Relaxed structures from a DFT study of the etch step (*O)SiF3 + HF(g) + MeOH(g) → *OH + CH3OH(g) + SiF4(g) (HF breaking the last Si-O back bond, with MeOH as the proton's relay; once the site has reacted with 2 HF) on α-cristobalite SiO2(101) with 4.9 single silanols per nm²

They can include metastable forms, forms that only their symmetry keeps from distorting, and reference structures, such as a clean host or a free molecule. Many lattices were held, and may come from another functional. Learned potentials proposed many of the starting structures, and made any amorphous part.

A slab (1 C, 4 F, 22 H, 64 O and 32 Si atoms), relaxed in r2SCAN+rVV10 with the first 40 atoms held:
123
Lattice="12.8567 0 0 -2.0524 12.6918 0 0 0 25" pbc="T T F"
H 7.08 2.814 6
H 3.353 5.987 6
H -0.375 9.16 6
H 8.755 12.333 6
H 1.73 0.184 6.474
H 10.859 3.357 6.474
H 7.132 6.53 6.474
H 3.405 9.703 6.474
O 5.86 1.102 7.332
O 2.133 4.275 7.332
O 11.262 7.448 7.332
O 7.535 10.621 7.332
Si 6.589 2.542 7.355
Si 2.862 5.715 7.355
Si -0.866 8.888 7.355
Si 8.264 12.061 7.355
Si 2.254 0.295 7.843
O 9.267 0.518 7.774
Si 11.383 3.467 7.843
O 5.539 3.691 7.774
Si 7.656 6.64 7.843
O 1.812 6.864 7.774
Si 3.929 9.813 7.843
O 10.941 10.037 7.774
O 0 2.816 7.898
O 9.129 5.989 7.898
O 5.402 9.162 7.898
O 1.675 12.335 7.898
Si 5.232 0.017 8.345
O 2.383 1.84 8.29
Si 1.505 3.19 8.345
O 11.512 5.013 8.29
Si 10.634 6.363 8.345
O 7.785 8.186 8.29
Si 6.907 9.536 8.345
O 4.058 11.358 8.29
O 7.806 2.577 8.414
O 4.078 5.75 8.414
O 0.351 8.923 8.414
O 9.481 12.096 8.414
Si 1.645 8.064 8.847
Si 9.105 1.72 8.854
O 10.409 2.67 8.871
Si 5.378 4.893 8.854
O 6.678 5.851 8.863
O 2.955 9.014 8.866
Si 10.782 11.237 8.851
O -0.775 12.195 8.863
O 1.556 3.878 9.801
O 10.656 7.063 9.8
O 6.931 10.14 9.837
O 5.278 0.607 9.85
O 5.207 4.303 10.346
O 1.39 7.473 10.324
O 10.585 10.665 10.347
O 8.915 1.15 10.377
H 5.45 12.003 10.978
O 0.159 2.202 11.202
Si 0.904 3.638 11.249
O 9.128 5.476 11.168
Si 9.98 6.85 11.244
O 1.691 11.69 11.248
Si 4.537 0.414 11.282
Si 6.239 9.972 11.289
O 5.432 8.583 11.414
O 3.534 1.667 11.512
O 5.204 11.217 11.486
O -0.149 4.815 11.579
O 8.993 8.071 11.624
Si 1.92 7.67 11.839
Si 9.509 1.507 11.851
Si 5.694 4.521 11.879
Si -1.76 10.898 11.868
O 3.38 7.003 11.971
O 10.951 0.839 12.079
O 9.64 3.092 12.111
O 7.182 3.933 12.113
O -0.322 10.215 12.103
O 5.789 6.091 12.242
O 2.075 9.234 12.21
O -1.59 12.469 12.201
Si 12.511 1.163 12.339
Si 8.708 4.406 12.313
O 2.061 3.675 12.38
O 11.146 6.803 12.361
Si 4.883 7.416 12.409
O 7.423 10.056 12.387
Si 1.225 10.603 12.368
O 5.579 0.499 12.52
H 4.141 12.445 12.6
Si 3.359 2.758 12.703
Si -0.398 5.934 12.726
O 4.659 3.714 12.824
O 0.882 6.917 12.832
Si 8.753 9.206 12.754
O 10.011 10.209 12.849
O 8.497 0.857 12.949
O -0.122 1.827 13.809
O 8.945 5.092 13.768
O 1.423 11.221 13.854
O 4.986 7.873 13.954
H 0.786 1.781 14.148
O 2.983 2.012 14.103
H 9.854 5.079 14.105
O -0.778 5.212 14.137
H 4.432 8.631 14.214
O 8.459 8.557 14.221
H 3.474 1.208 14.314
H -0.368 4.36 14.329
H 8.45 7.595 14.298
H 2.275 11.017 14.271
Si 8.226 1.036 14.512
F 3.999 10.273 14.557
H 6.825 9.678 14.72
H 4.988 10.399 14.795
F 7.919 2.533 14.864
F 6.998 0.181 14.977
O 6.327 10.409 15.129
F 9.469 0.6 15.365
C 6.51 10.343 16.555
H 7.566 10.472 16.793
H 6.147 9.389 16.947
H 5.934 11.161 16.983

A slab (1 C, 4 F, 22 H, 64 O and 32 Si atoms), relaxed in r2SCAN+rVV10 with the first 40 atoms held:
123
Lattice="12.8567 0 0 -2.0524 12.6918 0 0 0 25" pbc="T T F"
H 7.08 2.814 6
H 3.353 5.987 6
H -0.375 9.16 6
H 8.755 12.333 6
H 1.73 0.184 6.474
H 10.859 3.357 6.474
H 7.132 6.53 6.474
H 3.405 9.703 6.474
O 5.86 1.102 7.332
O 2.133 4.275 7.332
O 11.262 7.448 7.332
O 7.535 10.621 7.332
Si 6.589 2.542 7.355
Si 2.862 5.715 7.355
Si -0.866 8.888 7.355
Si 8.264 12.061 7.355
Si 2.254 0.295 7.843
O 9.267 0.518 7.774
Si 11.383 3.467 7.843
O 5.539 3.691 7.774
Si 7.656 6.64 7.843
O 1.812 6.864 7.774
Si 3.929 9.813 7.843
O 10.941 10.037 7.774
O 0 2.816 7.898
O 9.129 5.989 7.898
O 5.402 9.162 7.898
O 1.675 12.335 7.898
Si 5.232 0.017 8.345
O 2.383 1.84 8.29
Si 1.505 3.19 8.345
O 11.512 5.013 8.29
Si 10.634 6.363 8.345
O 7.785 8.186 8.29
Si 6.907 9.536 8.345
O 4.058 11.358 8.29
O 7.806 2.577 8.414
O 4.078 5.75 8.414
O 0.351 8.923 8.414
O 9.481 12.096 8.414
Si 5.379 4.894 8.85
Si 10.778 11.235 8.848
Si 9.107 1.718 8.855
O 10.409 2.672 8.87
O 6.68 5.849 8.862
Si 1.65 8.064 8.851
O 2.951 9.023 8.863
O -0.779 12.195 8.863
O 1.528 3.869 9.809
O 10.665 7.062 9.799
O 6.953 10.16 9.825
O 5.244 0.61 9.857
O 5.2 4.304 10.341
O 1.458 7.471 10.34
O 10.548 10.647 10.332
O 8.938 1.13 10.373
H 5.552 12.066 10.898
O 9.077 5.548 11.19
Si 9.95 6.909 11.232
Si 6.208 9.999 11.249
O 1.514 11.759 11.182
Si 4.481 0.409 11.278
O 0.096 2.264 11.274
Si 0.87 3.686 11.264
O 5.337 8.643 11.305
O 5.224 11.297 11.389
O 3.579 1.718 11.59
O -0.144 4.897 11.59
O 8.992 8.156 11.56
Si 9.465 1.538 11.867
Si 5.688 4.592 11.862
Si 1.918 7.753 11.87
Si 11.007 10.892 11.863
O 9.623 3.134 12.019
O 7.161 3.987 12.125
O 5.778 6.175 12.149
O 2.023 9.339 12.147
O -0.421 10.196 12.132
O -1.654 12.474 12.142
O 10.899 0.882 12.191
O 3.364 7.112 12.166
Si 8.698 4.434 12.301
Si 1.111 10.663 12.32
Si 12.473 1.169 12.363
O 2.036 3.709 12.384
O 11.096 6.845 12.372
Si 4.908 7.518 12.403
O 7.322 10.002 12.401
H 4.152 12.279 12.371
O 5.515 0.267 12.522
Si 3.367 2.853 12.729
Si -0.419 6.024 12.729
O 4.641 3.833 12.835
O 0.838 7.028 12.837
Si 8.676 9.21 12.765
O 8.375 0.961 12.905
O 9.916 10.248 12.859
O 8.967 5.02 13.794
O 1.277 11.296 13.808
O -0.054 1.729 13.872
O 5.099 8.072 13.905
H 2.166 11.601 14.022
H 0.894 1.834 14.073
H 9.882 4.989 14.113
O 2.977 2.177 14.163
O -0.791 5.324 14.154
H 8.735 7.521 14.247
H 5.983 8.316 14.209
O 8.392 8.417 14.153
Si 7.843 0.961 14.413
H -0.168 4.703 14.542
H 3.636 1.627 14.597
F 6.718 2.053 14.584
F 7.79 11.626 14.59
F 5.126 12.285 14.79
H -1.281 11.69 14.926
H 8.578 11.978 15.049
H 12.151 0.618 15.202
F 8.965 1.374 15.429
O 9.81 12.523 15.697
H 10.504 10.601 15.832
C 10.913 11.611 15.793
H -1.372 11.81 16.703

A slab (1 C, 4 F, 22 H, 64 O and 32 Si atoms), relaxed in r2SCAN+rVV10 with the first 40 atoms held:
123
Lattice="12.8567 0 0 -2.0524 12.6918 0 0 0 25" pbc="T T F"
H 7.08 2.814 6
H 3.353 5.987 6
H -0.375 9.16 6
H 8.755 12.333 6
H 1.73 0.184 6.474
H 10.859 3.357 6.474
H 7.132 6.53 6.474
H 3.405 9.703 6.474
O 5.86 1.102 7.332
O 2.133 4.275 7.332
O 11.262 7.448 7.332
O 7.535 10.621 7.332
Si 6.589 2.542 7.355
Si 2.862 5.715 7.355
Si -0.866 8.888 7.355
Si 8.264 12.061 7.355
Si 2.254 0.295 7.843
O 9.267 0.518 7.774
Si 11.383 3.467 7.843
O 5.539 3.691 7.774
Si 7.656 6.64 7.843
O 1.812 6.864 7.774
Si 3.929 9.813 7.843
O 10.941 10.037 7.774
O 0 2.816 7.898
O 9.129 5.989 7.898
O 5.402 9.162 7.898
O 1.675 12.335 7.898
Si 5.232 0.017 8.345
O 2.383 1.84 8.29
Si 1.505 3.19 8.345
O 11.512 5.013 8.29
Si 10.634 6.363 8.345
O 7.785 8.186 8.29
Si 6.907 9.536 8.345
O 4.058 11.358 8.29
O 7.806 2.577 8.414
O 4.078 5.75 8.414
O 0.351 8.923 8.414
O 9.481 12.096 8.414
Si 5.371 4.892 8.843
Si 1.653 8.065 8.849
Si 10.778 11.235 8.842
Si 9.105 1.716 8.859
O 10.41 2.669 8.869
O 6.68 5.84 8.864
O 2.952 9.026 8.861
O -0.78 12.196 8.864
O 1.519 3.867 9.811
O 10.688 7.027 9.816
O 6.965 10.158 9.828
O 5.269 0.619 9.854
O 5.106 4.296 10.313
O 1.488 7.476 10.341
O 10.558 10.627 10.32
O 8.932 1.119 10.369
H 5.534 12.035 10.943
O 1.57 11.765 11.178
Si 4.501 0.438 11.273
O 0.127 2.297 11.342
Si 0.899 3.722 11.287
O 9.129 5.528 11.267
Si 10.012 6.872 11.269
O 5.444 8.601 11.34
Si 6.252 9.995 11.271
O 5.235 11.258 11.439
O 3.543 1.718 11.548
O -0.104 4.936 11.617
O 9.054 8.139 11.561
Si 5.697 4.524 11.802
Si 11.063 10.881 11.832
Si 9.466 1.501 11.868
O 7.167 3.875 11.865
Si 1.982 7.77 11.858
O 9.637 3.096 12.05
O 10.926 0.836 12.135
O 5.824 6.1 12.131
O 3.425 7.115 12.145
O 2.096 9.357 12.128
O -0.366 10.186 12.092
O -1.603 12.467 12.088
Si 12.487 1.137 12.331
Si 8.651 4.364 12.277
Si 1.165 10.664 12.302
O 2.084 3.744 12.386
O 11.148 6.839 12.419
Si 4.981 7.456 12.401
O 7.4 10.029 12.408
H 4.222 12.509 12.499
O 5.492 0.39 12.558
Si 3.386 2.838 12.712
Si 8.743 9.201 12.74
O 4.696 3.77 12.828
Si -0.343 6.051 12.781
O 0.904 7.078 12.841
O 8.441 0.892 12.938
O 9.976 10.255 12.855
O 8.732 4.982 13.775
O 1.29 11.296 13.796
O -0.094 1.577 13.906
O 5.192 7.966 13.921
H 2.146 11.695 13.993
H 0.834 1.78 14.126
O 2.989 2.15 14.142
O -0.558 5.375 14.235
H 6.094 8.14 14.217
O 8.468 8.445 14.156
H 8.859 7.571 14.281
F 7.453 2.538 14.478
H 8.458 4.355 14.461
Si 8.318 1.131 14.565
H 3.67 1.632 14.582
H 0.222 5.218 14.772
F 7.27 12.373 14.87
H 12.007 0.746 14.994
H -1.688 11.637 15.152
F 7.129 0.349 15.289
F 9.541 1.931 15.271
H 8.498 12.617 15.305
H 9.668 10.722 15.448
O 11.553 0.098 15.63
C 10.277 11.562 15.774
H 10.546 11.467 16.824

A slab (1 C, 4 F, 22 H, 64 O and 32 Si atoms), relaxed in r2SCAN+rVV10 with the first 40 atoms held:
123
Lattice="12.8567 0 0 -2.0524 12.6918 0 0 0 25" pbc="T T F"
H 7.08 2.814 6
H 3.353 5.987 6
H -0.375 9.16 6
H 8.755 12.333 6
H 1.73 0.184 6.474
H 10.859 3.357 6.474
H 7.132 6.53 6.474
H 3.405 9.703 6.474
O 5.86 1.102 7.332
O 2.133 4.275 7.332
O 11.262 7.448 7.332
O 7.535 10.621 7.332
Si 6.589 2.542 7.355
Si 2.862 5.715 7.355
Si -0.866 8.888 7.355
Si 8.264 12.061 7.355
Si 2.254 0.295 7.843
O 9.267 0.518 7.774
Si 11.383 3.467 7.843
O 5.539 3.691 7.774
Si 7.656 6.64 7.843
O 1.812 6.864 7.774
Si 3.929 9.813 7.843
O 10.941 10.037 7.774
O 0 2.816 7.898
O 9.129 5.989 7.898
O 5.402 9.162 7.898
O 1.675 12.335 7.898
Si 5.232 0.017 8.345
O 2.383 1.84 8.29
Si 1.505 3.19 8.345
O 11.512 5.013 8.29
Si 10.634 6.363 8.345
O 7.785 8.186 8.29
Si 6.907 9.536 8.345
O 4.058 11.358 8.29
O 7.806 2.577 8.414
O 4.078 5.75 8.414
O 0.351 8.923 8.414
O 9.481 12.096 8.414
Si 5.373 4.895 8.838
Si 9.107 1.722 8.858
O 10.408 2.672 8.868
O 6.681 5.841 8.86
Si 1.652 8.068 8.853
O 2.954 9.025 8.858
Si 10.778 11.234 8.851
O -0.778 12.193 8.862
O 5.27 0.63 9.85
O 10.679 7.038 9.812
O 7.055 10.122 9.827
O 1.481 3.775 9.854
O 5.105 4.311 10.306
O 10.557 10.645 10.337
O 8.915 1.142 10.378
O 1.481 7.515 10.355
H 5.842 12.193 10.728
Si 6.269 10.071 11.226
O 5.405 11.455 11.191
Si 4.6 0.488 11.317
Si 0.799 3.668 11.316
O 9.037 5.625 11.254
Si 9.983 6.928 11.259
O 5.27 8.827 11.345
O 1.538 11.922 11.298
O -0.213 2.392 11.367
O 9.061 8.225 11.543
O -0.038 5.012 11.614
O 3.873 1.844 11.738
Si 5.582 4.722 11.795
Si 9.221 1.601 11.938
O 5.771 6.321 11.944
Si 1.911 7.879 11.88
Si 10.986 10.993 11.86
O 9.478 3.189 12.037
O 7.036 4.062 12.003
H 4.399 12.141 11.986
O 2.001 9.472 12.109
O -1.848 12.594 12.054
O 3.355 7.256 12.224
O -0.422 10.387 12.175
Si 8.554 4.495 12.294
O 5.802 0.121 12.398
O 10.647 0.893 12.397
Si 12.254 1.243 12.436
O 1.939 3.492 12.445
O 11.102 6.844 12.417
Si 4.913 7.618 12.386
O 7.358 10.073 12.411
Si 1.123 10.798 12.409
Si 8.716 9.25 12.745
Si 3.417 2.947 12.843
O 4.447 4.196 12.81
Si -0.363 6.099 12.779
O 8.087 1.067 12.886
O 0.824 7.194 12.854
O 9.912 10.331 12.881
F 6.055 2.244 13.695
H 8.061 12.506 13.685
O 8.745 5.132 13.781
O 5.236 8.05 13.906
O 1.281 11.347 13.908
Si 6.751 0.789 13.97
O 12.572 1.672 13.968
O 8.385 8.456 14.124
F 5.295 11.848 14.115
H 0.644 1.769 14.215
O -0.586 5.404 14.222
H 6.16 8.184 14.155
H 2.086 11.79 14.229
O 3.194 2.293 14.304
H 8.83 7.614 14.283
H 6.672 11.905 14.335
O 7.715 11.964 14.446
H 8.516 4.577 14.533
H 3.943 1.803 14.675
H 0.181 5.036 14.667
F 5.378 0.288 14.813
F 7.584 1.247 15.304
H 9.214 12.546 15.728
C 8.128 12.557 15.722
H 9.778 0.872 15.798
H 7.717 11.914 16.495
